Calculated properties

the aqueous cleavage of the Ga-Sb bond of GaCl2(H2O)-SbH2 (a cluster model of GaSb) by HF, 3 further explicit waters, etchant at 1 mol/L, a path on which the metal first binds the new group
functional: PBE0-D3(BJ)/SMD//B3LYP-D4
remark: this method missed its lab check; the change with temperature is unreliable; the metal has fewer neighbors than in many solids, so may react far more easily than its film; the metal may hold too few waters; ωB97M-V's barriers on metals are below measured ones
log10 of the Eyring rate per bond in s⁻¹ (80 °C, 1 mol/L of etchant): 1.0

aqueous reaction Si(NH₂)₃-NHSi(NH₂)₃ + F⁻ (Si–N cleavage, SiN_x cluster model), 3 further explicit waters, etchant at 1 mol/L, associative path
functional: r²SCAN-D4/SMD//B3LYP-D4
remark: this method missed its lab check; the change with temperature is unreliable; ωB97M-V's Si-N barriers are far below those from measured etch rates
log10 of the Eyring rate per bond in s⁻¹ (80 °C, 1 mol/L of etchant): 1.7

Si–C cleavage reaction Si(OH)₃–CH₃ + F⁻ + NH₄⁺ in water (cluster model of low-k OSG), 3 further explicit waters, etchant at 1 mol/L, its parts already together, associative path
functional: r²SCAN-D4/SMD//B3LYP-D4
remark: this method missed its lab check; the change with temperature is unreliable
log10 of the Eyring rate per bond in s⁻¹ (80 °C, 1 mol/L of preassociated etchant): -10.8

oxidation of Ga(OH)₂(H₂O)-PH₂ (cluster representation of GaP) at its Ga–P bond by the aqueous H₂O₂/H₃O⁺ system, 3 further explicit waters, etchant at 1 mol/L, its parts already together, multistep oxidation
functional: r²SCAN-D4/SMD//B3LYP-D4
remark: this method missed its lab check; the change with temperature is unreliable; the metal has fewer neighbors than in many solids, so may react far more easily than its film; the metal may hold too few waters; ωB97M-V's barriers on metals are below measured ones
log10 of the Eyring rate per bond in s⁻¹ (80 °C, 1 mol/L of preassociated etchant): 5.0

breaking of the silicon-silicon bond in SiH₂(SiH₃)-SiH₃ (a molecular model of silicon) by the F⁻ ion in water, 3 further explicit waters, etchant at 1 mol/L, associative path
functional: LC-ωPBE-D3(BJ)/SMD//B3LYP-D4
remark: this method missed its lab check; the change with temperature is unreliable; rough, as its top isn't a saddle
log10 of the Eyring rate per bond in s⁻¹ (80 °C, 1 mol/L of etchant): -6.6

the aqueous cleavage of the Si-O bond of SiH(SiH3)2-OH (a cluster model of silicon) by H3PO4, 3 further explicit waters, etchant at 1 mol/L, direct path with no adduct
functional: PBE0-D3(BJ)/SMD//B3LYP-D4
remark: this method missed its lab check; the change with temperature is unreliable
log10 of the Eyring rate per bond in s⁻¹ (80 °C, 1 mol/L of etchant): 2.9
log10 of the Eyring rate per bond in s⁻¹ (160 °C, 1 mol/L of etchant): 2.9

Si-O hydrolysis of Si(NH₂)₂(OH)-OSiH₃ (SiON cluster model) by H2O(l), 3 further explicit waters, in pure water, associative path
functional: r²SCAN-D4/SMD//B3LYP-D4
remark: this method missed its lab check; the change with temperature is unreliable; probably overstates the barrier, as another protonated group would leave first
log10 of the Eyring rate per bond in s⁻¹ (80 °C, in pure water): 2.9
log10 of the Eyring rate per bond in s⁻¹ (160 °C, in pure water): 4.4

the aqueous cleavage of the Si-Si bond of Si(BH3⁻)(SiH3)(OH)-SiH3 (a cluster model of silicon with boron) by OH⁻, 3 further explicit waters, etchant at 1 mol/L, associative path
functional: PBE0-D3(BJ)/SMD//B3LYP-D4
remark: this method missed its lab check; the change with temperature is unreliable; continuum solvation is poor at so high a charge
log10 of the Eyring rate per bond in s⁻¹ (80 °C, 1 mol/L of etchant): -0.8

Si-H bond oxidation by HO₂⁻ in water (Si cluster model Si(SiH₃)₃-H), 3 further explicit waters, etchant at 1 mol/L, multistep oxidation
functional: LC-ωPBE-D3(BJ)/SMD//B3LYP-D4
remark: this method missed its lab check; the change with temperature is unreliable
log10 of the Eyring rate per bond in s⁻¹ (80 °C, 1 mol/L of etchant): -5.6

F⁻-mediated splitting of Ge(SiH₃)F₂-SiH₃ (SiGe model cluster) at its Ge–Si bond under aqueous conditions, 3 further explicit waters, etchant at 1 mol/L, associative path
functional: ωB97M-V/C-PCM//B3LYP-D4
remark: this method missed its lab check; the change with temperature is unreliable; B3LYP-D4 and ωB97M-V disagree, so the saddle may be misplaced; ωB97M-V's barriers for Ge and SiGe are far above those from measured etch rates
log10 of the Eyring rate per bond in s⁻¹ (80 °C, 1 mol/L of etchant): -6.7

aqueous cleavage of the Si-C bond of Si(OH)3-CH2SiH3 (a cluster model of SiC or SiCO) by HF with H3O⁺, 3 further explicit waters, etchant at 1 mol/L, its parts already together, dissociative path
functional: PBE0-D3(BJ)/SMD//B3LYP-D4
remark: this method missed its lab check; the change with temperature is unreliable
log10 of the Eyring rate per bond in s⁻¹ (80 °C, 1 mol/L of preassociated etchant): -10.2

HCl-induced splitting of In(OH)F(H₂O)-NHIn(OH)₂(H₂O) (InN model cluster) at its In–N bond under aqueous conditions, 3 further explicit waters, etchant at 1 mol/L, its parts already together, a path on which the metal first binds the new group
functional: PBE0-D3(BJ)/SMD//B3LYP-D4
remark: this method missed its lab check; the change with temperature is unreliable; the metal has fewer neighbors than in many solids, so may react far more easily than its film; the metal may hold too few waters; ωB97M-V's barriers on metals are below measured ones; forms with a further bridge, which can be much lower, were left out
log10 of the Eyring rate per bond in s⁻¹ (80 °C, 1 mol/L of preassociated etchant): 3.0

aqueous oxidation of the Si-H bond of Si-H at a corner of a ten-atom cage cut from silicon and capped with H, as on a (111) face (a cluster model of silicon) by peracetic acid, 3 further explicit waters, etchant at 1 mol/L, one-step oxidation
functional: LC-ωPBE-D3(BJ)/SMD//B3LYP-D4
remark: this method missed its lab check; the change with temperature is unreliable; B3LYP-D4 and ωB97M-V disagree, so the saddle may be misplaced
log10 of the Eyring rate per bond in s⁻¹ (80 °C, 1 mol/L of etchant): -11.7

aqueous cleavage of the Al-O bond of Al(OH)2(H2O)-OSi(OH)3 (a cluster model of a silicate of Al) by acetic acid, 3 further explicit waters, etchant at 1 mol/L, a path on which the metal first binds the new group
functional: r²SCAN-D4/SMD//B3LYP-D4
remark: this method missed its lab check; the change with temperature is unreliable; the metal has fewer neighbors than in many solids, so may react far more easily than its film; the metal may hold too few waters; ωB97M-V's barriers on metals are below measured ones; forms with a further bridge, which can be much lower, were left out
log10 of the Eyring rate per bond in s⁻¹ (80 °C, 1 mol/L of etchant): 7.0

Si–C bond cleavage by aqueous OH⁻ in the low-k organosilicate cluster model SiF₃-CH₃, 1 further explicit water, etchant at 1 mol/L, associative path
functional: LC-ωPBE-D3(BJ)/SMD//B3LYP-D4
remark: this method missed its lab check; the change with temperature is unreliable; with so few waters the separated reactants lie too high, so the etchant seems too reactive
log10 of the Eyring rate per bond in s⁻¹ (80 °C, 1 mol/L of etchant): -8.8

the aqueous cleavage of the Si-B bond of SiH2(OH)-BH3⁻ (a cluster model of boron-doped silicon) by OH⁻, 3 further explicit waters, etchant at 1 mol/L, direct path with no adduct
functional: DLPNO-CCSD(T)/CBS//B3LYP-D4 plus ωB97M-V/SMD solvation
remark: this method missed its lab check; the change with temperature is unreliable; continuum solvation is poor at so high a charge
log10 of the Eyring rate per bond in s⁻¹ (80 °C, 1 mol/L of etchant): -12.4

splitting of the SiF₃-OB(OH)₂ cluster (borosilicate glass model) at its Si-O linkage by F⁻ in aqueous medium, 3 further explicit waters, etchant at 1 mol/L, associative path
functional: ωB97M-V/C-PCM//B3LYP-D4
remark: this method missed its lab check; the change with temperature is unreliable
log10 of the Eyring rate per bond in s⁻¹ (80 °C, 1 mol/L of etchant): 6.1

aqueous Si–O hydrolysis (cluster: SiF₃-OSi(OH)₃, model for: SiO₂, reagent: H2O, assisting species: NH₃), 3 further explicit waters, etchant at 1 mol/L, associative path
functional: LC-ωPBE-D3(BJ)/SMD//B3LYP-D4
remark: this method missed its lab check; the change with temperature is unreliable
log10 of the Eyring rate per bond in s⁻¹ (80 °C, 1 mol/L of etchant): 3.7

the aqueous cleavage of the Si-O bond of Si(OH)2F-OSiH3 (a cluster model of SiO2) by HF, 3 further explicit waters, etchant at 1 mol/L, associative path
functional: LC-ωPBE-D3(BJ)/SMD//B3LYP-D4
remark: this method missed its lab check; the change with temperature is unreliable
log10 of the Eyring rate per bond in s⁻¹ (80 °C, 1 mol/L of etchant): 4.4

Si–O hydrolysis (cluster: SiF₃-OSi(OSiH₃)₃, model for: SiO₂, reagent and solvent: water), 3 further explicit waters, in pure water, associative path
functional: ωB97M-V/C-PCM//B3LYP-D4
remark: this method missed its lab check; the change with temperature is unreliable
log10 of the Eyring rate per bond in s⁻¹ (80 °C, in pure water): 4.9
log10 of the Eyring rate per bond in s⁻¹ (160 °C, in pure water): 4.5

the aqueous cleavage of the Si-N bond of Si(NH2)(OH)2-NH2 (a cluster model of silicon nitride) by HF with H3O⁺, 3 further explicit waters, etchant at 1 mol/L, its parts already together, associative path
functional: DLPNO-CCSD(T)/CBS//B3LYP-D4 plus ωB97M-V/SMD solvation
remark: this method missed its lab check; the change with temperature is unreliable; ωB97M-V's Si-N barriers are far below those from measured etch rates
log10 of the Eyring rate per bond in s⁻¹ (80 °C, 1 mol/L of preassociated etchant): 5.7

Si-N bond breaking by H2O (H₃PO₄-assisted, aqueous, Si3N4 cluster model Si(NHSiH₃)₂F-NHSiH₃), 3 further explicit waters, etchant at 1 mol/L, associative path
functional: LC-ωPBE-D3(BJ)/SMD//B3LYP-D4
remark: this method missed its lab check; the change with temperature is unreliable; ωB97M-V's Si-N barriers are far below those from measured etch rates
log10 of the Eyring rate per bond in s⁻¹ (80 °C, 1 mol/L of etchant): 3.1
log10 of the Eyring rate per bond in s⁻¹ (160 °C, 1 mol/L of etchant): 4.6

aqueous cleavage of the Si-Si bond of Si(BH3⁻)(SiH3)(OH)-SiH3 (a cluster model of silicon with boron) by HF2⁻, 3 further explicit waters, etchant at 1 mol/L, direct path with no adduct
functional: ωB97M-V/C-PCM//B3LYP-D4
remark: this method missed its lab check; the change with temperature is unreliable; continuum solvation is poor at so high a charge
log10 of the Eyring rate per bond in s⁻¹ (80 °C, 1 mol/L of etchant): -1.6

HF₂⁻ attack on Si(OSiH₃)₃–H (molecular model of native silicon oxide) in water with rupture of the Si–H bond, 3 further explicit waters, etchant at 1 mol/L, associative path
functional: ωB97M-V/C-PCM//B3LYP-D4
remark: this method missed its lab check; the change with temperature is unreliable
log10 of the Eyring rate per bond in s⁻¹ (80 °C, 1 mol/L of etchant): -1.5

reaction [Ga(OH)₃–NH₂]⁻(aq) + HCl(aq) (Ga–N cleavage, cluster model of GaN in alkali), 3 further explicit waters, etchant at 1 mol/L, its parts already together, a path on which the metal first binds the new group
functional: r²SCAN-D4/SMD//B3LYP-D4
remark: this method missed its lab check; the change with temperature is unreliable; the metal has fewer neighbors than in many solids, so may react far more easily than its film; the metal may hold too few waters; ωB97M-V's barriers on metals are below measured ones
log10 of the Eyring rate per bond in s⁻¹ (80 °C, 1 mol/L of preassociated etchant): 8.2

cleavage of the Si–O bond in SiF₃-OSi(CH₃)₃ (a model cluster for a silylated oxide or low-k dielectric) by aqueous OH⁻, 3 further explicit waters, etchant at 1 mol/L, associative path
functional: ωB97M-V/C-PCM//B3LYP-D4
remark: this method missed its lab check; the change with temperature is unreliable
log10 of the Eyring rate per bond in s⁻¹ (80 °C, 1 mol/L of etchant): 2.1

aqueous cleavage of the Hf-O bond of Hf(OH)3-OAl(OH)2(H2O) (a cluster model of doped or mixed HfO2) by H3PO4, 3 further explicit waters, etchant at 1 mol/L, a path on which the metal first binds the new group
functional: ωB97M-V/C-PCM//B3LYP-D4
remark: this method missed its lab check; the change with temperature is unreliable; the metal has fewer neighbors than in many solids, so may react far more easily than its film; the metal may hold too few waters; ωB97M-V's barriers on metals are below measured ones; forms with a further bridge, which can be much lower, were left out
log10 of the Eyring rate per bond in s⁻¹ (80 °C, 1 mol/L of etchant): -0.9
log10 of the Eyring rate per bond in s⁻¹ (160 °C, 1 mol/L of etchant): 1.6

H₃O⁺-assisted HF attack on SiH₂(OSiH₃)–OSiH₃ (molecular model of hydrogen silsesquioxane) in water with cleavage of the Si–O bond, 3 further explicit waters, etchant at 1 mol/L, its parts already together, associative path
functional: PBE0-D3(BJ)/SMD//B3LYP-D4
remark: this method missed its lab check; the change with temperature is unreliable
log10 of the Eyring rate per bond in s⁻¹ (80 °C, 1 mol/L of preassociated etchant): 1.6

Si–N bond-breaking reaction of Si(NHSiH₃)₂(OH)-NHSiH₃ (a cluster representing silicon nitride) with F⁻ and NH₄⁺ in water, 3 further explicit waters, etchant at 1 mol/L, its parts already together, associative path
functional: r²SCAN-D4/SMD//B3LYP-D4
remark: this method missed its lab check; the change with temperature is unreliable; a lower path may exist; ωB97M-V's Si-N barriers are far below those from measured etch rates
log10 of the Eyring rate per bond in s⁻¹ (80 °C, 1 mol/L of preassociated etchant): -0.2

the aqueous cleavage of the Ge-H bond of GeH(GeH3)2-H (a cluster model of germanium) by water, 1 further explicit water, in pure water, direct path with no adduct
functional: ωB97M-V/C-PCM//B3LYP-D4
remark: this method missed its lab check; the change with temperature is unreliable; ωB97M-V's barriers for Ge and SiGe are far above those from measured etch rates
log10 of the Eyring rate per bond in s⁻¹ (80 °C, in pure water): -20.0
log10 of the Eyring rate per bond in s⁻¹ (160 °C, in pure water): -15.2

the aqueous cleavage of the Si-C bond of Si(OH)3-CH2SiH3 (a cluster model of SiC or SiCO) by F⁻, 3 further explicit waters, etchant at 1 mol/L, associative path
functional: r²SCAN-D4/SMD//B3LYP-D4
remark: this method missed its lab check; the change with temperature is unreliable
log10 of the Eyring rate per bond in s⁻¹ (80 °C, 1 mol/L of etchant): -7.4

the aqueous oxidation of the Si-Si bond of SiHF2-SiH3 (a cluster model of silicon) by H2O2, 3 further explicit waters, etchant at 1 mol/L, multistep oxidation
functional: DLPNO-CCSD(T)/CBS//B3LYP-D4 plus ωB97M-V/SMD solvation
remark: this method missed its lab check; the change with temperature is unreliable
log10 of the Eyring rate per bond in s⁻¹ (80 °C, 1 mol/L of etchant): 1.7